First-principles data

- orthorhombic NaLi2Br3 [Cmc21, No. 36]: a fit to the RPA's screening (on r2SCAN's bands) inverse range of the screening 1.13 Å⁻¹
- orthorhombic GeBrF [Aem2, No. 39]: r2SCAN+D4 density 4.09 g/cm³
- monoclinic Ce2V2C3 [C2/m, No. 12]: r2SCAN meta-GGA highest vibration at Γ, without the longitudinal shift 630 cm⁻¹, lowest optical vibration 115 cm⁻¹, root-mean-square frequency of the vibrations 367 cm⁻¹
- BaPb3Cl8 [I4/mmm]: r2SCAN+rVV10 net magnetic moment 0.00 μB/atom